DFT results

non-crystalline SnO2, one triplet O2 molecule, at one cell's bottleneck, in a ring of 6 Sn and 6 O atoms, centred 1.28 Å from the nearest atom of the undisturbed glass, closest contact O to O 2.15 Å, at the transition state by r²SCAN+rVV10 (remark: a learned potential made the glass; bonds of the glass change; the search can miss sites where the gas takes an electron or reacts; a lower path may be missing; the top is approximate, as no saddle converged) => Bader charge of the molecule -0.26 e, share of the free molecule's spin that stays on it 0.82, bond length in the molecule 1.250 Å, largest displacement of an atom of the glass 1.29 Å, strain energy of the glass 2.79 eV
Nb at the coincidence interface of Ru(0001) with β-Si3N4(0001), one solute atom per 1.58 nm², matched at 25:3 surface cells, rotated by 30°, Si3N4 strained by 2.6% and 2.6% by DFT-r2SCAN (remark: not checked against measurements; an idealized interface, with no sites tried inside the Si3N4) => segregation energy from a substitutional site in bulk Ru (negative if bound) (most stable site) -1.17 eV
the reaction Mo(CH3C(O)CC(CH3)O)(acac)* → Mo(acac)* + CH3C(O)CC(CH3)O* on Mo(110) precovered with 11.4 O per nm², 1.75 nm² cell, acac: acetylacetonate by r²SCAN+rVV10//rev-vdW-DF2 (remark: the same calculation in rev-vdW-DF2 missed its lab check on clean surfaces' barriers; the layer has a lower arrangement that the search missed; the layer rearranges into a higher form than its reference, and a lower one may exist; the barrier may be too low, as DFT didn't follow the whole path) => reverse activation barrier from the separately adsorbed products 3.03 eV
adsorbate-free Rh(111), band of the umbrella of CH3 bonded to N (mixed with the antisymmetric deformation of CH3 bonded to Si; 2 modes per cell) at the reacting site after the step SiMe3(NMe2) → SiMe3* + NMe2*, cell covering 1.0 square nanometres by r²SCAN+rVV10 (remark: not checked against measurements; the product may have lower forms) => infrared intensity (per cell, field normal to the surface) 3.1 km/mol
V_O in a-In-Sn-O (In:Sn = 5:1), sample of 18 electron-trapping sites, Fermi energy at the conduction band edge by DFT-r2SCAN (remark: a learned potential made the glass; not checked against measurements) => share of sites whose stable charge is +2 100 %
(2×1)-reconstructed Si0.5Ge0.5(100) with each dimer atom capped by a single Cl, C atom (in C8H24HfN4; bonded to 3 H and N; C-N 1.44 Å; one of 6 alike) of reacted Hf(NMe2)4 (turned into C8H24ClHfN4 (with Cl from the slab, on Si)), at a coverage of 0.82/nm² by r²SCAN ΔSCF on r²SCAN+rVV10 geometries (remark: not checked against measurements; one random arrangement of the alloy; other products may be lower) => core-level C 1s binding-energy shift (relative to C bonded to 3 H and N in gaseous Hf(NMe2)4, a mean over 8 such atoms) -0.21 eV, initial-state part of the C 1s shift (relative to C bonded to 3 H and N in gaseous Hf(NMe2)4, a mean over 8 such atoms) 0.79 eV, final-state (screening) part of the C 1s shift (relative to C bonded to 3 H and N in gaseous Hf(NMe2)4, a mean over 8 such atoms) -1.00 eV
a-In-Ga-O (cation ratio In:Ga = 3:1), In atom (with a share of the trapped electrons; neighbours O at 2.06, 2.09, 2.11 and 2.25 Å; nearest metal In at 2.85 Å; 6.52 Å from the defect) at interstitial H (charge -1; as a hydroxyl; nearest metals In at 2.5 Å, In at 2.5 Å, In at 2.6 Å, In at 2.8 Å and In at 3.2 Å) by DFT-r2SCAN (remark: not checked against measurements; a learned potential made the glass; metals trap two of the electrons, and in HSE06 such forms are almost never as stable as charge +1; includes a lasting rearrangement of the glass; without the cell's charged background, about 0.2 eV higher per unit of positive charge; with the core hole its sign may differ) => initial-state In 1s binding-energy shift (relative to its element's mean in the defect-free film) 0.05 eV, initial-state In 1s binding-energy shift (relative to the same atom without the defect) 0.25 eV
unsupported w-AlN(10-10) film (P6_3mc, 6 cation layers), 1 Lu_Al in a bare 3×2 cell of 92 Å², dopants in the first cation layer by PBEsol on r²SCAN+rVV10 geometries (remark: not checked against measurements) => solution energy (taking up rock-salt LuN and giving off wurtzite AlN) 0.098 eV per Lu, change on doping in the vacuum-level step (face near the dopants minus far face) -0.69 eV